Computed values

Within vdW-DF3-opt2, Au₂Ga₂Se₃Te in C2 (remark: doubtful: the cell and its end members may not have kept one structure) is found to have a ΔE_mix vs. I4̄2d AuGaTe₂ and I4̄2d AuGaSe₂ of -0.563 meV atom⁻¹.

Au₂Ga₂SeTe₃ in C2 was studied in r2SCANh (remark: doubtful: it includes the strain energy of another functional's geometry), where its ΔE_mix vs. I4̄2d AuGaTe₂ and I4̄2d AuGaSe₂ equals 8.672 meV atom⁻¹.